DFT results

compound & symmetry & case & theory & remark & result \\
\hline
amorphous phase of InGaZnO$_4$ (3 K/ps quench) & - & O atom (bonded to 4 In; 3.84 Å from the defect) at interstitial H (charge +1; as a hydroxyl; nearest metals In at 2.6 Å, Zn at 2.6 Å, In at 2.6 Å, Ga at 2.7 Å and Zn at 2.9 Å) & DFT (r2SCAN) & such values missed their lab check; a learned potential made the glass; includes a lasting rearrangement of the glass & C_Q (e²qQ/h) of ¹⁷O 1.46 MHz; η (EFG) 0.35 \\
quartz (SiO$_2$) & P3$_2$21, trigonal & N-Al pair (NO–AlSi), charge +1, spin 1/2, about C1 symmetry, nucleus: Si with 4 O at 1.58 to 1.73 Å, 2.84 Å from the atom with the most spin & PBEsol on HSE06 geometries & the isotropic part lacks core polarization & Fermi-contact hyperfine coupling a for silicon-29 7.93 MHz; A$_{dip}$(²⁹Si) (A∥ = A$_{iso}$ + 2A_dip) -0.50 MHz \\